Compound & System & Method & Remark & E$_{TS}$ − E(separated reactants) [eV] & Energy barrier with respect to the adsorbed state [eV] & E$_{TS}$(inhibited) − E$_{TS}$(uninhibited), each at its best site [eV] \\
\hline
a-SiO$_{2}$ with an OH site density of 4.1 sites/nm² & reaction O-H* + HfCpCl3 → O-Hf(C5H5)Cl2* + HCl (HfCpCl3 = trichloro(cyclopentadienyl)hafnium) at a full inhibitor layer of acetic acid (bound by AcOH + OH* → C2H3O2* + H2O; 3.4 per nm²), 1.45 nm² cell & rev-vdW-DF2//r2SCAN+rVV10 & not checked against measurements; an unconfirmed saddle; one patch of a glass that a learned potential made; the slab has a lower form & 0.84 & 1.62 & 1.16 \\